DFT results

Crystal; Symmetry; Method; Result
anti-bixbyite magnesium nitride; -; r²SCAN; "number of electrons in occupied 2p states per N atom 5.1; band center ε_2p − E_VBM of occupied N states -1.39 eV"
CeCoSi2; Cmcm; r²SCAN; "number of electrons in occupied 5d states per Ce atom 2.6; centre of gravity of the occupied Ce 5d states with respect to the Fermi energy -2.82 eV; number of electrons in occupied 4f states per Ce atom 1.0; centre of gravity of the occupied Ce 4f states with respect to the Fermi energy -0.69 eV; number of electrons in occupied 3d states per Co atom 8.0; centre of gravity of the occupied Co 3d states with respect to the Fermi energy -1.72 eV"
SrBiS3; P212121; r2SCAN+rVV10; "number of electrons in occupied 6s states per Bi atom 1.9; band center ε_6s − E_VBM of occupied Bi states -10.22 eV; number of electrons in occupied 6p states per Bi atom 2.2; number of electrons in occupied 3p states per S atom 4.8; band center ε_3p − E_VBM of occupied S states -2.28 eV"
Ag4ZnGa; Pmm2; r²SCAN; "number of electrons in occupied 4d states per Ag atom 9.8; centre of gravity of the occupied Ag 4d states with respect to the Fermi energy -5.12 eV; number of electrons in occupied 3d states per Zn atom 10; centre of gravity of the occupied Zn 3d states with respect to the Fermi energy -7.68 eV; number of electrons in occupied 4s states per Ga atom 1.4; centre of gravity of the occupied Ga 4s states with respect to the Fermi energy -6.38 eV"
SrPdCu; Imma; r²SCAN; "number of electrons in occupied 4d states per Pd atom 9.6; centre of gravity of the occupied Pd 4d states with respect to the Fermi energy -3.13 eV; number of electrons in occupied 3d states per Cu atom 9.8; centre of gravity of the occupied Cu 3d states with respect to the Fermi energy -2.95 eV"
GaAl14Si; Amm2; r²SCAN; "number of electrons in occupied 3p states per Si atom 2.7; centre of gravity of the occupied Si 3p states with respect to the Fermi energy -4.26 eV"
Rb2PtI4Cl2; C2/m; r2SCAN+rVV10; "number of electrons in occupied 4p states per Rb atom 6.0; band center ε_4p − E_VBM of occupied Rb states -10.03 eV; number of electrons in occupied 5d states per Pt atom 8.4; band center ε_5d − E_VBM of occupied Pt states -3.79 eV; number of electrons in occupied 5p states per I atom 5.3; band center ε_5p − E_VBM of occupied I states -1.69 eV"
LaYPdAg; Amm2; r²SCAN; "number of electrons in occupied 5d states per La atom 2.3; centre of gravity of the occupied La 5d states with respect to the Fermi energy -2.02 eV; number of electrons in occupied 4f states per La atom 0.2; centre of gravity of the occupied La 4f states with respect to the Fermi energy -2.00 eV; number of electrons in occupied 4d states per Y atom 1.9; centre of gravity of the occupied Y 4d states with respect to the Fermi energy -1.80 eV"
PdAg8Au3; P2/m; r²SCAN; "number of electrons in occupied 4d states per Pd atom 9.6; centre of gravity of the occupied Pd 4d states with respect to the Fermi energy -2.16 eV; number of electrons in occupied 4d states per Ag atom 9.9; centre of gravity of the occupied Ag 4d states with respect to the Fermi energy -4.65 eV; number of electrons in occupied 5d states per Au atom 9.8; centre of gravity of the occupied Au 5d states with respect to the Fermi energy -4.34 eV"
Ba2EuNpO6; P-1; r2SCAN+U; "number of electrons in occupied 5p states per Ba atom 5.9; centre of gravity of the occupied Ba 5p states with respect to the Fermi energy -13.11 eV; number of electrons in occupied 5d states per Eu atom 1.1; centre of gravity of the occupied Eu 5d states with respect to the Fermi energy -4.35 eV; number of electrons in occupied 4f states per Eu atom 6.5; centre of gravity of the occupied Eu 4f states with respect to the Fermi energy -0.73 eV"
RbAgBiBr6; C2; r2SCAN+rVV10; "number of electrons in occupied 4p states per Rb atom 6.0; band center ε_4p − E_VBM of occupied Rb states -9.47 eV; number of electrons in occupied 4d states per Ag atom 9.6; band center ε_4d − E_VBM of occupied Ag states -3.24 eV; number of electrons in occupied 6s states per Bi atom 2.0; band center ε_6s − E_VBM of occupied Bi states -9.44 eV"
AgSbTeO6; P-31c; r²SCAN; "number of electrons in occupied 5s states per Te atom 0.8; band center ε_5s − E_VBM of occupied Te states -11.13 eV; number of electrons in occupied 5p states per Te atom 1.3; band center ε_5p − E_VBM of occupied Te states -6.74 eV; number of electrons in occupied 2p states per O atom 5.0; band center ε_2p − E_VBM of occupied O states -3.98 eV"
ScCu2Al2; I4/mmm; r²SCAN; "number of electrons in occupied 3d states per Sc atom 1.8; centre of gravity of the occupied Sc 3d states with respect to the Fermi energy -1.61 eV; number of electrons in occupied 3d states per Cu atom 9.7; centre of gravity of the occupied Cu 3d states with respect to the Fermi energy -3.71 eV; number of electrons in occupied 3p states per Al atom 2.7; centre of gravity of the occupied Al 3p states with respect to the Fermi energy -2.97 eV"
Ag3MnO4; C2/c; r2SCAN+U; "number of electrons in occupied 4d states per Ag atom 9.8; band center ε_4d − E_VBM of occupied Ag states -3.21 eV; number of electrons in occupied 3d states per Mn atom 4.8; band center ε_3d − E_VBM of occupied Mn states -5.11 eV; number of electrons in occupied 2p states per O atom 4.9; band center ε_2p − E_VBM of occupied O states -4.47 eV"
Ti2Mn2Sn; Cmmm; r²SCAN; "number of electrons in occupied 3d states per Ti atom 2.9; centre of gravity of the occupied Ti 3d states with respect to the Fermi energy -1.60 eV; number of electrons in occupied 3d states per Mn atom 5.7; centre of gravity of the occupied Mn 3d states with respect to the Fermi energy -2.54 eV; number of electrons in occupied 5s states per Sn atom 1.5; centre of gravity of the occupied Sn 5s states with respect to the Fermi energy -7.76 eV"
Ba2Pd4Bi3As; P-4m2; r2SCAN+rVV10; "number of electrons in occupied 6p states per Bi atom 3.7; centre of gravity of the occupied Bi 6p states with respect to the Fermi energy -2.88 eV; number of electrons in occupied 4s states per As atom 1.8; centre of gravity of the occupied As 4s states with respect to the Fermi energy -10.75 eV; number of electrons in occupied 4p states per As atom 3.8; centre of gravity of the occupied As 4p states with respect to the Fermi energy -2.98 eV"